Simulation summary

At the DFT (r2SCAN) level, CdSe (cadmium(II) selenide) (R3m) shows a lowest optical phonon frequency at Γ (imaginary shown as negative) of 28.04 cm^-1.